First-principles data

## HfZrO4 (#7), N–W complex (N_O–W_Hf), polar orthorhombic phase, Hf and Zr in alternate (001) planes, charge +3, at a 3-fold site of O, C1 symmetry, local vibrational mode: the highest of 2, mainly a stretch of W-N
r²SCAN results
remark: its lab check passed, but had no case like this; the structure may be metastable in r2SCAN
Δω_harm (¹⁴N → ¹⁵N at the defect N): -24.2 cm⁻¹
¹⁶O → ¹⁸O isotope shift of the harmonic frequency for an O atom 1.46 Å from the defect N atom: -2.9 cm⁻¹

## zinc blende SiC, B–P complex (B_Si–P_Si), 3C polytype, charge 0, Cs symmetry, local vibrational mode: the 4th highest of 4, mainly a stretch of C-B, in a phonon gap
r²SCAN results
remark: its lab check passed, but had no case like this
¹¹B→¹⁰B isotope shift of the harmonic frequency for the defect's B atom: 6.0 cm⁻¹
change in harmonic vibrational frequency when carbon-13 replaces one carbon-12 atom 1.77 Å from the defect's boron: -13.3 cm⁻¹

## bixbyite Y2O3, N–vacancy complex (N_O–V_Y), charge +1, C1 symmetry, local vibrational mode: the 2nd highest of 3 found about its light atoms, an asymmetric O-N-O stretch
r²SCAN results
remark: its lab check passed, but had no case like this; the defect has a further local mode, which wasn't calculated
Δω_harm (¹⁴N → ¹⁵N at the defect N): -16.6 cm⁻¹

## CuAu-type InGaAs2, S–H complex (S_As–H_i), In and Ga in alternate (001) planes (the real alloy is mostly random), charge 0, Cs symmetry, local vibrational mode: the 5th highest of 5
r²SCAN results
remark: may lie within the host's longitudinal optical band
Δω_harm (³²S → ³⁴S, defect S atom): -6.8 cm⁻¹

## wurtzite GaN (P63mc), Si on Ga's site next to interstitial N, charge +1, Cs symmetry, local vibrational mode: the 6th highest of 11, mostly of atoms other than the defect's N and Si
r²SCAN results
remark: may lie within the host's longitudinal optical band
Δω_harm (²⁸Si→³⁰Si at defect Si): -2.1 cm⁻¹

## cubic BAs (#216), H at an interstitial site (H_i), charge 0, C3v symmetry, local vibrational mode: the 4th highest of 4, a bend or wag of H across its bond to B, 2-fold degenerate, in a phonon gap
r²SCAN results
remark: its lab check passed, but had no case like this
deuterium isotopic shift Δν in the harmonic approximation (D substituted for the defect H): -136.7 cm⁻¹
harmonic H/D frequency ratio with the defect's H replaced by D: 1.304

## rutile GeO2 (P42/mnm), N on O's site next to N on O's site, charge +2, C1 symmetry, local vibrational mode: the only one found about its light atoms, mainly a stretch of N-N
r²SCAN results
remark: its lab check passed, but had no case like this
¹⁴N → ¹⁵N isotope shift of the harmonic frequency with both defect N atoms substituted: -54.4 cm⁻¹

## hafnon (HfSiO4), N–P complex (N_O–P_Si), charge 0, Cs symmetry, local vibrational mode: the 2nd highest of 2, in a phonon gap
r²SCAN results
remark: its lab check passed, but had no case like this; may lie within the host's longitudinal optical band
Δω_harm (¹⁴N → ¹⁵N at the defect N): -5.4 cm⁻¹

## bixbyite In2O3 (Ia-3), interstitial O next to interstitial O, charge -2, C1 symmetry, local vibrational mode: the 5th highest of 5
r²SCAN results
remark: its lab check passed, but had no case like this; may lie within the host's longitudinal optical band
harmonic isotopic frequency shift on replacing ¹⁶O with ¹⁸O at both O sites of the defect: -3.9 cm⁻¹

## hexagonal La2O3, Si–Zr complex (Si_La–Zr_La), charge +2, C1 but nearly Cs symmetry, local vibrational mode: the highest of 4 found about its light atoms, mainly a stretch of O-Si
r²SCAN results
remark: its lab check passed, but had no case like this
Δω_harm (²⁸Si→³⁰Si at defect Si): -13.9 cm⁻¹
¹⁶O → ¹⁸O isotope shift of the harmonic frequency for an O atom 1.64 Å from the defect Si atom: -19.4 cm⁻¹

## cubic Sc2O3 (#206), Mg–H complex (Mg_Sc–H_i), charge 0, C1 symmetry, local vibrational mode: the 2nd highest of 3, a bend or wag of H across its bond to O
r²SCAN results
deuterium isotopic shift Δν in the harmonic approximation (D substituted for the defect H): -328.6 cm⁻¹
harmonic H/D frequency ratio with the defect's H replaced by D: 1.381

## zinc blende AlAs (#216), C–O complex (C_As–O_As), charge 0, Cs symmetry, local vibrational mode: the 8th highest of 12 found about its light atoms, in a phonon gap
r²SCAN results
remark: its lab check passed, but had no case like this; further local modes may be missing
harmonic vibrational frequency shift on substituting ¹³C for the defect's ¹²C: -1.0 cm⁻¹